According to PBE+D3(BJ), zinc oxide has a Voigt–Reuss–Hill shear modulus of 38.97 GPa, an aggregate Young's modulus Y (VRH) of 106.8 GPa, an energy relative to zinc blende of -6.39 meV per atom, a Poisson's ratio νH in the Hill approximation of 0.370 and an isotropic aggregate VP of 5.811 km s⁻¹. Measurements on ZnO (P63mc) find a shear modulus of 44.3 GPa, a Young's modulus of 122 GPa (hexagonal, 293 K, polycrystal average from single-crystal data), a Poisson's ratio of 0.358 (single crystal) and a longitudinal speed of sound of 6.4 km/s (zincite).
At the PET-OMat-S (machine-learned potential) level, cubic lead zirconate (space group Pm-3m, No. 221) shows a Voigt–Reuss–Hill shear modulus of 77.78 GPa, an aggregate Young's modulus Y (VRH) of 199.9 GPa, a C11 of 292.9 GPa, a C12 of 86.41 GPa and a C44 of 64.28 GPa. Experiment gives it a C11 of 180.3 GPa (cubic perovskite, single crystal, paraelectric phase, softened close to the antiferroelectric transition temperature, Brillouin light scattering) and a C44 of 62.6 GPa (cubic perovskite, single crystal, paraelectric phase, close to the antiferroelectric transition temperature, Brillouin light scattering).
At the DFT (PBE) level, Hf3Sn3N8 (space group P-6) shows a Voigt–Reuss–Hill shear modulus of 24.91 GPa, an aggregate Young's modulus Y (VRH) of 69.77 GPa, a C11 of 133.5 GPa, a C12 of 110.4 GPa and a C13 of 84.63 GPa.
According to DFT (PBEsol), Cd2HgS2Se (space group P3m1, No. 156) (remark: doubtful) has a Voigt–Reuss–Hill shear modulus of 15.06 GPa, an aggregate Young's modulus Y (VRH) of 41.56 GPa, a C11 of 82.58 GPa, a C12 of 48.35 GPa, a C13 of 41.84 GPa and a C33 of 89.47 GPa.
According to PET-OMat-S (machine-learned potential), TaRhCo2 (space group P4/mmm) has a Voigt–Reuss–Hill shear modulus of 134.6 GPa, an aggregate Young's modulus Y (VRH) of 340.2 GPa, a C11 of 367.8 GPa, a C12 of 196.8 GPa, a C13 of 172.5 GPa and a C33 of 344.6 GPa.
At the MACE-MPA-0 (machine-learned potential) level, ordered SnSe0.75S0.25 (space group Pm-3m, No. 221) (lattice fixed to that of Pb4Se3S) shows a Voigt–Reuss–Hill shear modulus of 19.46 GPa, an aggregate Young's modulus Y (VRH) of 48.74 GPa, a C11 of 74.24 GPa, a C12 of 12.13 GPa, a C44 of 14.09 GPa and a Poisson's ratio νH in the Hill approximation of 0.253.
At the CHGNet 0.3.0 (machine-learned potential) level, Sr3HfNb2O9 (space group P4/mmm) shows a Voigt–Reuss–Hill shear modulus of 52.89 GPa, an aggregate Young's modulus Y (VRH) of 141.7 GPa, a C11 of 275.2 GPa, a C12 of 89.32 GPa, a C13 of 83.87 GPa and a C33 of 259.6 GPa.
According to PET-OMat-S (machine-learned potential), CsCl-type AlIr has a Voigt–Reuss–Hill shear modulus of 102.5 GPa, an aggregate Young's modulus Y (VRH) of 267.6 GPa, a C11 of 327.6 GPa, a C12 of 179.2 GPa and a C44 of 127.3 GPa.